Calculated properties

At the DFT-PBEsol level, As2 Mg1 O7 Zn1 (space group C2) (C2 chemical order, 33% hetero-pairs) shows a cell parameter a of 10.39 Å, a b of 8.625 Å, a c-axis length of 6.389 Å and a conventional unit cell angle β of 115.0 degrees.

According to DFT-PBE, Cd1 Ge1 O5 Sr2 (space group Pmm2) has a formation energy of -1.9 eV/atom.

According to RPBE, Ag3 Co1 (space group P-6m2) (biaxially strained by +2% in the (0001) plane, cell otherwise fixed) has a total magnetic moment per atom of 0.5 μB/atom.

At the DFT-PBE level, Li2 O6 P1 Ta1 (space group P4/m) (under an applied pressure of 4 GPa) shows a cell parameter a of 4.987 Å, a c-axis length of 3.823 Å, a D_calc of 5.620 g/cm³, an average nearest-neighbor distance ⟨dNN⟩ of 1.874 Å, a smallest first-neighbour distance of lithium of 2.333 Å and a longest Li–X distance (X = first-shell neighbor) of 2.493 Å.

According to PBE+D3(BJ), TaWMo2Se8 (space group Pmm2) (+3% biaxial strain in the (010) plane) has a longest W–X distance (X = first-shell neighbor) of 2.561 Å and a perpendicular strain ε⊥ along the (010) normal of -1.066 %.

According to rSCAN, ordered Mg0.5Cd0.5Se (space group I-42d) has a calculated Eg (direct) of 2.116 eV.

According to DFT-PBEsol, a 2D form of Ga1 Li1 Te2 (remark: doubtful) has a WF of 5.2 eV.

According to DFT-r2SCAN, Lu1 O4 Ta1 (space group I-4m2) has a hole effective mass mh* harmonically averaged over directions of 2.946 mₑ.

According to DFT-r2SCAN, Ag1 As1 Mn1 O4 (space group P-1) has a maximum local spin moment of 4.550 Bohr magnetons.

At the DFT-r2SCAN level, In3AlN4 (space group P3m1) shows a cell parameter a of 3.430 Å, a c-axis length of 11.21 Å, a D_calc of 6.217 g/cm³ and an average nearest-neighbor distance ⟨dNN⟩ of 2.051 Å.

At the PBE+U level, O4 V1 W1 (space group Pna21) shows a maximum local spin moment of 1.910 Bohr magnetons.

According to rev-vdW-DF2, S1 Se5 Zr3 (space group P3m1) has a volume of 25 A^3/atom.

According to DFT-r2SCAN, Al2NbSbO8 (space group Cm) has a formation energy of -2.6 eV/atom.

At the PET-OMat-S (machine-learned potential) level, ordered Sc0.4In0.2Al0.4N (space group C2/m) (under biaxial strain of +0.5% in the (010) plane) shows a volume of 11 A^3/atom.

At the DFT-r2SCAN level, Al2 Ni1 (space group P21/m) shows a mean density of states in a window of roughly ±0.2 eV centred on EF of 0.438 states/eV per atom.

According to DFT-PBE, CsCl-type RuAl (biaxially strained by +1% in the (111) plane, cell otherwise fixed) has a mean density of states in a window of roughly ±0.2 eV centred on EF of 0.814 states/eV per atom, a Fermi velocity averaged over the Fermi surface of 5.436 10⁵ m/s, a ΔE vs. the undeformed cell of 4.216 meV per atom and an average in-plane normal stress (+ tensile, − compressive) of 4.613 GPa.